Calculated properties

Formula	Space group	System	Functional	Remark	Result
Ta2VC3	P-3m1	(10-10)-oriented surface, 8.1 Å film	revPBE	-	vacuum work function 3.76 eV
V2CoNiSi2	P-4m2	-	r²SCAN	-	computed Eg 0.00 eV
Co3NiSi8	I4/mmm	neutral antisite Ni on the Co sublattice (site 1 of 2), 24-atom cell, from the pure elements	LDA	doubtful: it includes the strain energy of another functional's geometry	energy of formation 0.18 eV
Li4Cl3Br	C2/m	(010) surface, 9.1 Å film	r²SCAN	doubtful: it includes the strain energy of another functional's geometry	surface energy per unit area 0.37 J/m²